According to PET-OMat-S+D3(BJ) (machine-learned potential), P₂Se₅ (Fdd2) has a lowest optical phonon frequency at Γ (imaginary shown as negative) of 11.82 cm⁻¹. At the DFT-LDA level, In₂SnSTe₂ (P3m1) shows a lowest optical phonon frequency at Γ (imaginary shown as negative) of 56.11 cm⁻¹. At the r2SCAN meta-GGA level, GaAlNP (P3m1) (uniaxial strain ε = -2.25% along [112̄0]) shows a lowest optical phonon frequency at Γ (imaginary shown as negative) of 72.31 cm⁻¹. According to HSE06 hybrid DFT, KRhSe₂ (R3m) has a formation enthalpy of -0.9 eV/atom. According to r²SCAN+D3(BJ), HfV₂S₃Se₃ (P3m1) has a crystallographic density D_x of 5.505 g/cm³, a nearest-neighbor distance averaged over all atoms of 2.466 Å, a length of lattice vector a of 3.477 Å, a c-axis lattice parameter of 17.68 Å and an avg. NN distance at the V site (6 neighbors) of 2.458 Å. At the r2SCAN meta-GGA level, Na₃BiS₄ (I4̄3m) shows an electron effective mass of 0.65 m0. According to HSE06 hybrid DFT, In₄Al₃P₆As (R3m) has a theoretical electronic band gap of 1.8 eV. According to r2SCAN meta-GGA, ScZn2In (P4/mmm) has a crystallographic density D_x of 6.595 g/cm³, a nearest-neighbor distance averaged over all atoms of 2.947 Å, a length of lattice vector a of 4.211 Å, a c-axis lattice parameter of 4.125 Å and an avg. NN distance at the In site (12 neighbors) of 2.958 Å. According to r²SCAN+D3(BJ)-ATM, Sc₅Al₃N₈ (P4mm) (remark: doubtful) has an electron effective mass of 0.27 m0. According to PBEsol+DMFT, AlRuAs (P4/nmm) has a largest long-lived d-shell local moment in the paramagnetic state of 0.073 Bohr magnetons, a largest instantaneous d-electron local moment of 1.419 Bohr magnetons and a quasiparticle mass renormalization of 1.088. According to HSE06 hybrid DFT, RuCuAl (P4/nmm) has a cell volume per atom of 13 A^3/atom. At the DFT (PBEsol) level, Mn₃PdPt₂Ni₆ (C2/m) shows a formation enthalpy of -0.2 eV/atom. According to HLE16, Mn₃ZnS₂Te₂ (Pm) (+2.4% shear deformation between [001] and [010]) has a net magnetic moment μ of 0.0 μB/atom. According to MACE-MPA-0 (machine-learned potential), MgCdZn2Se4 (Amm2) has a cell volume per atom of 26 A^3/atom. According to DFT (PBEsol), Sc₅C (R3̄m) (remark: without LO-TO splitting) has a highest phonon wavenumber at q = 0 (without LO–TO splitting) of 496 cm⁻¹. According to HSE06+BSE, LaFBrI (R3m) (remark: doubtful) has a lowest direct exciton binding energy of 0.947 eV, a first bright exciton energy E_X of 3.146 eV and an index of refraction n at a wavelength of 589 nm accounting for electron-hole attraction of 2.127.